Simulation summary

Calculations on an O atom (bonded to 3 In and 1 Zn; 3.61 Å from the defect) at interstitial H (charge +1; as a hydroxyl; nearest metals Zn at 2.5 Å, Ga at 2.6 Å, In at 2.6 Å, Zn at 2.9 Å and In at 3.1 Å) in a-InGaZnO₄ obtained at a quenching rate of 270 K ps⁻¹ with HSE06 on r2SCAN geometries (remark: such values missed their lab check; a learned potential made the glass) yield a quadrupole coupling C_Q of ¹⁷O of 1.43 MHz.